| formula | space group | system | functional | result |
|---|---|---|---|---|
| orthorhombic TiAl$_2$S$_4$ | Pnma, No. 62 | - | r2SCAN+rVV10 | formation energy per atom -1.31 eV atom⁻¹ |
| NaReSiO6 | P2/c | - | r2SCAN meta-GGA | formation energy per atom -2.29 eV atom⁻¹ |
| ScAlP | Immm | - | r2SCAN+rVV10 | D$_{calc}$ 3.18 g/cc; energy above the convex hull of competing phases 45 meV/atom; cohesive energy 4.93 eV atom⁻¹; density of states at the Fermi energy 0.20 per eV per atom |
| Y2Mg2O5 | P-3m1 | - | r2SCAN meta-GGA | cell volume per atom 12.6 A^3/atom |
| monoclinic AlCo$_2$W$_3$ | P2$_1$/m, No. 11 | - | r2SCAN meta-GGA | D$_{calc}$ 14.02 g/cc; energy above the convex hull of competing phases 89 meV/atom; cohesive energy 6.25 eV atom⁻¹; density of states at the Fermi energy 0.46 per eV per atom |
| Y2ScZrO5N | P31m | - | r2SCAN meta-GGA | formation energy per atom -3.50 eV atom⁻¹ |
| MnV5N3 | Cm | j: 0.7, double counting: following, bands: pbesol, kelvin: 600 | PBEsol+DMFT at 600 K with J = 0.7 eV | relative DMFT spectral weight of the magnetic ions at the poorer gap edge (taken as 0 for no gap or a gap set by a wide band) 0.00 % |
| monoclinic InFeNiO$_4$ | Pc, No. 7 | - | r2SCAN+U | D$_{calc}$ 5.91 g/cc; energy above the convex hull of competing phases 96 meV/atom |